Calculated properties

## rhombohedral Np2NiIr3 (No. 166)
r2SCAN results
density: 17.76 g/cm³
energy above competing phases: -36 meV/atom
cohesive energy: 6.48 eV/atom
states at Fermi level: 1.04 per eV per atom

## tetragonal MgPt (No. 123)
r2SCAN results
density: 11.79 g/cm³
energy above competing phases: -99 meV/atom
cohesive energy: 4.61 eV/atom
states at Fermi level: 0.20 per eV per atom

## tetragonal MnNi15Zn4 (No. 123)
r2SCAN results
density: 9.01 g/cm³
energy above competing phases: 19 meV/atom
cohesive energy: 4.07 eV/atom
states at Fermi level: 0.65 per eV per atom

## orthorhombic SrCu2Al3 (No. 63)
r2SCAN+rVV10 results
density: 4.51 g/cm³
energy above competing phases: -4 meV/atom
cohesive energy: 3.91 eV/atom
states at Fermi level: 0.19 per eV per atom

## monoclinic Rh7Pt5 (No. 12)
r2SCAN results
density: 16.26 g/cm³
energy above competing phases: 38 meV/atom
cohesive energy: 5.51 eV/atom
states at Fermi level: 1.60 per eV per atom

## monoclinic CaMn(C3H2O4)2·4H2O (No. 15)
r2SCAN+U+rVV10 results
density: 2.11 g/cm³
energy above competing phases: 71 meV/atom

## CaZnGe (P63/mmc)
r2SCAN results
density: 4.50 g/cm³
energy above competing phases: 28 meV/atom
cohesive energy: 3.07 eV/atom
states at Fermi level: 0.23 per eV per atom

## triclinic FeAl24B7N32 (No. 1)
r2SCAN results
density: 3.27 g/cm³
energy above competing phases: 204 meV/atom
cohesive energy: 5.82 eV/atom

## tetragonal In5Bi2Sb (No. 140), non-spin-polarized
r2SCAN+rVV10 results
density: 8.33 g/cm³
cohesive energy: 2.60 eV/atom
states at Fermi level: 0.502 per eV per atom

## Ag2MgGeS4 (Pc)
r2SCAN+rVV10 results
density: 4.14 g/cm³
energy above competing phases: 16 meV/atom
cohesive energy: 3.71 eV/atom

## monoclinic Gd2Te4O11 (No. 15)
r2SCAN results
density: 6.56 g/cm³
energy above competing phases: -16 meV/atom
cohesive energy: 4.81 eV/atom

## BiCu4Al7O16 (P2/m)
r2SCAN+U results
density: 5.38 g/cm³
energy above competing phases: 140 meV/atom

## MgCoO2 (P21/m)
r2SCAN+U+rVV10 results
density: 5.08 g/cm³
energy above competing phases: 5 meV/atom

## trigonal Ba8CoNb6O24 (No. 164)
r2SCAN results
density: 6.33 g/cm³
energy above competing phases: 0 meV/atom
cohesive energy: 6.39 eV/atom

## tetragonal Ni3Pt4 (No. 139)
r2SCAN results
density: 16.88 g/cm³
energy above competing phases: 1 meV/atom
cohesive energy: 5.37 eV/atom
states at Fermi level: 0.85 per eV per atom

## tetragonal Li2Ni2H5 (No. 123)
r2SCAN results
density: 3.70 g/cm³
energy above competing phases: 18 meV/atom
cohesive energy: 2.95 eV/atom
states at Fermi level: 0.14 per eV per atom